Within hybrid DFT (HSE06), the (001) surface of alpha-Zr2O(PO4)2 (outermost layer ZrO3, subsurface OP, from the bulk band edges) is found to have an ionization energy of 7.50 eV.
Within hybrid DFT (HSE06), the boron–fluorine complex (B_{Si}–F_{i}) in alpha-quartz SiO2 (remark: B_Si–F_i(0) can rearrange into a lower defect; B_Si–F_i can rearrange into a lower defect) is found to have a total magnetization for charge state q = 0 of 0 μB.
Within r2SCAN+rVV10, PtTiF6 (space group C2/m) is found to have a layer height h from lowest to highest nucleus of 2.90 angstrom, a bulk interlayer spacing of 4.13 angstrom and a shortest interlayer contact distance d_min of 2.81 angstrom.
Within hybrid DFT (HSE06), O vacancy in Ba3Lu4O9 (space group R3) (site 9b at 0.0 0.54 0.58) (remark: further charges may be stable) is found to have a ZPL position for hole capture by a center of charge +1 of 3.17 eV, a Franck-Condon shift d_FC for capture of a hole by a center of charge +1 of 1.06 eV, an average phonon energy for hole capture in charge state +1 of 37 meV, a S (Huang–Rhys, lower bound) for h⁺ capture at q = +1 of 28.6, a classical barrier ΔE_b for non-radiative hole capture in the +1 charge state of 1.05 eV and an emission maximum assuming radiative hole capture by a center of charge +1 of 2.11 eV.
The (100) surface of ScMn2BC (space group Cmcm) (outermost layer ScMn2BC, subsurface ScMn2BC) was studied in DFT (r2SCAN), where its site-projected magnetic moment of the outermost Mn atoms equals 2.37 μB.
Within hybrid DFT (HSE06), B on Si's site next to N on O's site in Si2N2O (space group Cmc21) (remark: shallow levels aren't counted) is found to have a most positive stable charge state of 2 e and a lowest stable net charge of -2 e.
Within DFT (r2SCAN), the neutral rhodium vacancy (V_{Rh}) in TmRh3C (space group Pm-3m) (Rh-rich regime) is found to have an E_form of 1.04 eV.
Within r2SCAN with HSE06 band edges, N on O's site in Ca5(BO3)3F (space group Cm) (site 4b at 0.43 0.23 0.24, in the growth that favours it most) is found to have an E_f(q = +2, E_F = E_VBM) of 1.77 eV, an E_f(q = +1, E_F = E_VBM) of 1.33 eV, an E_f(q = 0, E_F = E_VBM) of 2.15 eV and an E_f(q = -1, E_F = E_VBM) of 4.84 eV.
Within r2SCAN+rVV10 with HSE06 band edges, an erbium-on-magnesium antisite defect (Er_{Mg}) in spinel Er2MgSe4 (remark: 4f levels left out) is found to have a (+1/0) CTL above the VBM of 2.15 eV and a (+1/0) CTL below the CBM of 0.03 eV.
Within hybrid DFT (HSE06), the (111) surface of C12H24MgO2 (space group P-1) (outermost layer H (out of H6C3), subsurface H, H2C (out of H8C5), H6C4 (out of H8C5), H, H5C3 (out of H6C3) and HO, from the bulk band edges) is found to have an electron affinity χ of -0.40 eV.
Phosphorus dissolved at low concentration in ordered TiGe1.5Si0.5 (space group Pmma) was studied in DFT (r2SCAN) (remark: it replaces Si), where its solution energy referenced to the solute chemical potential at saturation equals 1.07 eV and its relaxation volume ΔV_rel equals 0.6 Å³ per solute atom.
Within r2SCAN with HSE06 band edges, the oxygen vacancy (V_{O}) in Ca5ZnO6 (space group C2/m) (8j position, fractional coordinates 0.24, 0.34, 0.75, at the defect's most favourable allowed chemical potentials) (remark: further charges may be stable) is found to have a defect formation energy E^f for a mid-gap Fermi level of 1.82 eV.
A fluorine substitutional on tellurium (F_{Te}) in BiIn3Te6 (space group P21/m) (2e site at (0.21, 0.25, 0.57), most favorable growth conditions for the defect) was studied in r2SCAN+rVV10 with HSE06 band edges (remark: further charges may be stable), where its defect formation energy E^f for a mid-gap Fermi level equals 0.88 eV.
Within DFT (r2SCAN), the interchange of one Ti atom and one Zr atom in ordered PbZr0.5Ti0.5O3 (space group P4mm) (charge: 0) is found to have a defect formation energy E_form of a closely spaced antisite pair of 0.32 eV.
Within DFT (r2SCAN), the (10-11) surface of Ca5V3O12(O2) (space group P63/m) (outermost layer half a plane of O, subsurface half a plane of Ca, 3 O (out of 4 O) and CaVO) is found to have a work function Φ of 5.31 eV.
Within DFT (r2SCAN), the (111) surface of C15 YNi2 (outermost layer half a plane of Ni, subsurface Y) is found to have a half the trace of the surface stress tensor (tensile positive) of 3.2 N/m.
Within hybrid DFT (HSE06), C on N's site next to F on N's site in wurtzite GaN (space group P63mc) is found to have a metastable (0/-1) CTL above the VBM of 2.78 eV and a metastable (0/-1) CTL below the CBM of 0.42 eV.
Migration of the boron interstitial in rhombohedral LaAlO3 (3+ charge state) was studied in RPA+ on r2SCAN's orbitals (remark: this method missed its lab check), where its E_m in the (0 0 1) plane equals 1.67 eV.
Within DFT (r2SCAN), the (001) surface of K2SnCl4·H2O (space group Pnma) (outermost layer half a plane of Cl, subsurface H (out of HO), Sn, O (out of HO), H, half a plane of Cl, 2 K, 2 Cl, 2 Cl, 2 K, 2 Cl, H, HO, Sn, Sn, HO, H, 2 Cl and 2 K) is found to have a displacement of surface chlorine atoms away from the middle of the slab of -0.21 angstrom.
A native nitrogen interstitial (N_{i}) in Ba4TiN4 (space group P-1) was studied in hybrid DFT (HSE06), where its (+1/0) CTL above the VBM equals 0.55 eV, its (+1/0) CTL below the CBM equals 1.12 eV, its (0/-1) CTL above the VBM equals 1.01 eV and its (0/-1) CTL below the CBM equals 0.67 eV.
Within DFT (r2SCAN), the (211) surface of perovskite SrVO3 (outermost layer half a plane of O, subsurface SrVO) is found to have a surface energy of 1.02 J m-2.
Within r2SCAN with HSE06 band edges, a nitrogen substitutional on oxygen (N_{O}) in tetragonal scheelite BiVO4 is found to have a no-phonon line energy for electron trapping by the defect in charge state 0 of 2.20 eV, a Franck–Condon shift for electron capture at charge 0 of 0.94 eV, a mean phonon energy of the q → q − 1 electron-capture transition with q = 0 of 62 meV, a S (Huang–Rhys, lower bound) for e⁻ capture at q = 0 of 15.2, a configuration-coordinate crossing-point barrier for electron capture by the 0 charge state of 0.43 eV and a luminescence band maximum for radiative capture of an electron by the defect with charge 0 of 1.26 eV.
Strontium dissolved at low concentration in D019 Mn3Ge was studied in DFT (r2SCAN) (remark: it replaces Mn), where its solution energy referenced to the solute chemical potential at saturation equals 4.48 eV and its relaxation volume ΔV_rel equals 38.7 Å³ per solute atom.
Within DD-RSH-CAM, a lithium substitutional on cadmium (Li_{Cd}) in Ba3CdTa2O9 (space group P-3m1) is found to have a (+1/-1) CTL above the VBM of 1.84 eV and a (+1/-1) CTL below the CBM of 4.45 eV.